Calculated properties

Crystal & Space group & System & Functional & Remark & Result & observed \\
\hline
Mg$_{3}$Pd$_{4}$Al & No. 139 & neutral vacant Mg site (14-fold site), 32 atoms/cell & r2SCAN+D3(BJ) & - & N(E) within ~0.4 eV of E$_{F}$ 0.352 states/eV per atom & - \\
Cs$_{2}$SiH$_{6}$(11-20) slab & No. 164 & film 11.5 angstroms in thickness & r²SCAN & - & surface energy γ 0.34 J m⁻² & - \\
GaGe$_{2}$Bi & No. 122 & - & WC & - & calculated bandgap energy 0.00 eV & - \\
PdV$_{2}$Te$_{6}$ & - & isolated sheet & LDA & - & N(E) within ~0.4 eV of E$_{F}$ 0.534 states/eV per atom & - \\
Ti$_{2}$OF$_{5}$ & No. 44 & Nb-for-Ti substitution, on 1 of 8 sublattice sites & HISS & - & net μ$_{spin}$ per cell 5 μB & - \\
Mg$_{8}$Bi(100) slab & No. 139 & film 4.9 angstroms in thickness & HSE06 & doubtful & N(E) within ~0.2 eV of E$_{F}$ 0.583 states/eV per atom & - \\
Al4Te3S3 & Cm & - & PET-OMat-S (machine-learned potential) & - & formation energy -0.77 eV atom⁻¹ & - \\
HfNbVMoO$_{6}$ & No. 146 & - & SevenNet-0 (machine-learned potential) & - & volume per atom 12.2 Å3/atom & - \\
chalcopyrite copper indium disulfide & - & Hf-for-In substitution, on 1 of 8 sublattice sites & PET-OMat-S (machine-learned potential) & - & ΔE$_{sub}$ -1.34 eV & - \\
Cs$_{2}$TcF$_{6}$(11-20) slab & No. 164 & film 6.2 angstroms in thickness & r²SCAN & doubtful: the average over energy may be far from the value at the Fermi level itself, and can even change the other way & N(E) within ~0.2 eV of E$_{F}$ 1.807 states/eV per atom & - \\
CdTe & Pnma & (110) surface, 7.9 Å film & v2-sregTM & - & calculated bandgap energy 1.66 eV & bulk CdTe (F-43m): band gap 1.45 eV (298 K) \\
CsIBr2 & R-3m & (11-20) surface, 12.8 Å film & rev-vdW-DF2 & - & valence band maximum below the vacuum level 6.02 eV & - \\